{"compound": "PtCu5Zn6", "space_group": "Immm", "system": "(001) surface, 5.7 Å film", "method": "r²SCAN", "E_surf [J m⁻²]": 1.46}